First-principles data

Crystal & Theory & Remark & Result \\
\hline
non-crystalline (SiO2)0.542(B2O3)0.194(P2O5)0.194(BaO)0.069 & r2SCAN with HSE06's shift & a learned potential made the glass & calculated band gap energy by the Tauc method 7.38 eV; refractive index (633 nm) 1.501 \\
non-crystalline (Al2O3)0.57(Y2O3)0.33(Ta2O5)0.1 & r2SCAN+rVV10 & a learned potential made the glass & ρ 4.563 g cm⁻³; modulus of elasticity in tension 126 GPa; average cation coordination number 5.27; average bond length 2.028 Å; formation energy relative to the pure elements -3.42 eV/atom \\
non-crystalline (Al2O3)0.287(HfO2)0.308(ZrO2)0.294(Sc2O3)0.112 & r2SCAN+rVV10 & a learned potential made the glass & ρ 5.398 g cm⁻³; modulus of elasticity in tension 141 GPa; average cation coordination number 5.62; average bond length 2.013 Å; formation energy relative to the pure elements -3.52 eV/atom \\
non-crystalline (SiO2)0.613(MgO)0.312(Al2O3)0.075 & r2SCAN meta-GGA & a learned potential made the glass & energy of formation (E_form) -2.949 eV/atom \\
amorphous Fe70B24Co6 & r2SCAN meta-GGA & a learned potential made the glass & ρ 7.339 g cm⁻³; ⟨CN⟩ 12.1; average bond length 2.445 Å; formation energy relative to the pure elements -0.00116 eV/atom \\
amorphous Hf61Si39 oxynitride with 24% N & r2SCAN meta-GGA & a learned potential made the glass & dielectric constant κ (static) 14.7 \\
non-crystalline (Ga2O3)0.38(SiO2)0.45(In2O3)0.171 & r2SCAN meta-GGA & a learned potential made the glass & dielectric constant κ (static) 9.24 \\
amorphous Si90Mg10 oxynitride with 25% N & r2SCAN+rVV10 & a learned potential made the glass & ρ 2.490 g cm⁻³; modulus of elasticity in tension 103 GPa; average cation coordination number 4.01; average bond length 1.702 Å; formation energy relative to the pure elements -2.40 eV/atom \\
non-crystalline (TiO2)0.684(La2O3)0.237(Al2O3)0.079 & r2SCAN with HSE06's shift & a learned potential made the glass & calculated band gap energy by the Tauc method 4.41 eV; refractive index (633 nm) 2.163 \\
non-crystalline B0.53Si0.47O1.02N0.48 & r2SCAN+rVV10 & a learned potential made the glass & ρ 2.126 g cm⁻³; modulus of elasticity in tension 69.3 GPa; average cation coordination number 3.41; average bond length 1.547 Å; formation energy relative to the pure elements -2.08 eV/atom \\
non-crystalline Ga17Sb23Se60 (at.%) & r2SCAN with HSE06's shift & a learned potential made the glass & refractive index (1550 nm) 2.934 \\
amorphous Hf70Ti23Si7 oxide & r2SCAN with HSE06's shift & a learned potential made the glass & calculated band gap energy by the Tauc method 4.33 eV; refractive index (633 nm) 2.126 \\
non-crystalline (ZnO)0.701(Ga2O3)0.299 & r2SCAN with HSE06's shift & a learned potential made the glass & refractive index (633 nm) 1.945 \\
non-crystalline Ge33Te21Se34S12 (at.%) & r2SCAN with HSE06's shift & a learned potential made the glass & refractive index (1550 nm) 2.914 \\
non-crystalline (GeO2)0.742(Ga2O3)0.258 & r2SCAN with HSE06's shift & a learned potential made the glass & refractive index (633 nm) 1.762 \\
non-crystalline (La2O3)0.4(Y2O3)0.39(Ta2O5)0.21 & r2SCAN+rVV10 & a learned potential made the glass & ρ 6.400 g cm⁻³; modulus of elasticity in tension 93.5 GPa; average cation coordination number 6.53; average bond length 2.321 Å; formation energy relative to the pure elements -3.64 eV/atom \\
amorphous Al44Hf24Si21Y11 oxynitride with 14% N & r2SCAN meta-GGA & a learned potential made the glass & dielectric constant κ (static) 11.1 \\
non-crystalline ZnO–SnO2 (58 mol% ZnO, 42 mol% SnO2) & r2SCAN with HSE06's shift & a learned potential made the glass & refractive index (633 nm) 2.086 \\
non-crystalline Si0.83B0.17O0.23N1.12 & r2SCAN meta-GGA & a learned potential made the glass & dielectric constant κ (static) 7.42 \\
non-crystalline In2O3–Ga2O3–SnO2 (72 mol% In2O3, 15 mol% Ga2O3, 13.1 mol% SnO2) & r2SCAN+rVV10 & a learned potential made the glass & ρ 6.629 g cm⁻³; modulus of elasticity in tension 107 GPa; average cation coordination number 5.49; average bond length 2.121 Å; formation energy relative to the pure elements -1.82 eV/atom \\
non-crystalline Ge15Se64S21 (at.%) & r2SCAN+rVV10 & a learned potential made the glass & ρ 3.751 g cm⁻³; modulus of elasticity in tension 12.5 GPa; ⟨CN⟩ 2.30; average bond length 2.320 Å; formation energy relative to the pure elements -0.0520 eV/atom \\
non-crystalline Nb2O5–Ta2O5 (83 mol% Nb2O5, 17 mol% Ta2O5) & r2SCAN with HSE06's shift & a learned potential made the glass & calculated band gap energy by the Tauc method 4.15 eV \\
amorphous As40Ga8Se52 & r2SCAN with HSE06's shift & a learned potential made the glass; this method failed a lab check: Tauc gap, between like materials & calculated band gap energy by the Tauc method 1.38 eV \\
amorphous Hf37Al33Sc30 oxide & r2SCAN+rVV10 & a learned potential made the glass & ρ 6.022 g cm⁻³; modulus of elasticity in tension 137 GPa; average cation coordination number 5.66; average bond length 2.027 Å; formation energy relative to the pure elements -3.58 eV/atom \\
non-crystalline HfO2–SiO2–ZrO2 (58 mol% HfO2, 22 mol% SiO2, 20 mol% ZrO2) & r2SCAN with HSE06's shift & a learned potential made the glass & calculated band gap energy by the Tauc method 5.45 eV; refractive index (633 nm) 1.992 \\
non-crystalline (SiO2)0.936(Li2O)0.064 & r2SCAN meta-GGA & a learned potential made the glass & dielectric constant κ (static) 4.54 \\
non-crystalline La0.68Zr0.32O1.13N0.36 & r2SCAN meta-GGA & a learned potential made the glass & dielectric constant κ (static) 27.6 \\
non-crystalline (La2O3)0.439(SiO2)0.561 & r2SCAN+rVV10 & a learned potential made the glass & ρ 5.122 g cm⁻³; modulus of elasticity in tension 80.8 GPa; average cation coordination number 5.97; average bond length 2.284 Å; formation energy relative to the pure elements -3.52 eV/atom \\
non-crystalline As18Sb24Te58 (at.%) & r2SCAN with HSE06's shift & a learned potential made the glass & refractive index (1550 nm) 4.837 \\
non-crystalline In2O3–Ga2O3–SnO2 (37 mol% In2O3, 31.1 mol% Ga2O3, 31.9 mol% SnO2) & r2SCAN+rVV10 & a learned potential made the glass & ρ 6.284 g cm⁻³; modulus of elasticity in tension 111 GPa; average cation coordination number 5.28; average bond length 2.054 Å; formation energy relative to the pure elements -1.85 eV/atom \\
non-crystalline ZrO2–HfO2–TiO2 (34 mol% ZrO2, 33 mol% HfO2, 33 mol% TiO2) & r2SCAN+rVV10 & a learned potential made the glass & ρ 6.345 g cm⁻³; modulus of elasticity in tension 136 GPa; average cation coordination number 6.21; average bond length 2.068 Å; formation energy relative to the pure elements -3.56 eV/atom \\
non-crystalline In2O3–SnO2 (46 mol% In2O3, 54 mol% SnO2) & r2SCAN+rVV10 & a learned potential made the glass & ρ 6.773 g cm⁻³; modulus of elasticity in tension 119 GPa; average cation coordination number 5.71; average bond length 2.123 Å; formation energy relative to the pure elements -1.78 eV/atom \\